First-principles data

reaction Ir(acac)3(g) + 57/2 O3(g) → Ir(s) + 9 CO2(g) + 6 CO(g) + 57/2 O2(g) + 21/2 H2O(g), acac: acetylacetonate by ωB97M-V with measured sublimation enthalpies (remark: this method missed its lab check) => enthalpy of reaction at 298 K -111.16 eV
bare monoclinic HfO2(001), ordered monolayer of the alcohol C4H10O (R-OH → RO* + H*, R = butyl, H* on a surface anion) by rev-vdW-DF2 (remark: not checked against measurements; a small difference, which magnifies errors) => grafting energy per additional molecule between grafting densities of 2.53 and 3.79 nm⁻² (negative = favourable) -2.2 eV
clean α-Al2O3(0001) surface with an adsorbed Sb_3 cluster, unreacted with the surface by DFT-PBEsol (remark: the same calculation in r2SCAN+rVV10 missed its lab check; the flat form isn't level) => energy of the heaped or upright form less the flat-lying form 1.33 eV
Ti3O [P312, no. 149], r2SCAN structure by DFT (r2SCAN) => ballistic-limit conductance per cross-sectional area, current crossing the (0001) plane 0.247 ×10¹⁵ S/m², ballistic-limit conductance per cross-sectional area, current crossing the (10-10) plane 0.173 ×10¹⁵ S/m², ballistic-limit conductance per cross-sectional area, current crossing the (11-20) plane 0.177 ×10¹⁵ S/m², ballistic-limit conductance per cross-sectional area, current crossing the (10-11) plane 0.191 ×10¹⁵ S/m²